Calculated properties

Al$_5$P$_4$Sb (R3m) was studied in AM05 (remark: doubtful: it includes the strain energy of another functional's geometry), where its formation energy equals -0.4 eV/atom.
kesterite Cu2CdGeSe4 (I-4) was studied in SevenNet-l3i5 (machine-learned potential), where its formation energy equals -0.3 eV/atom.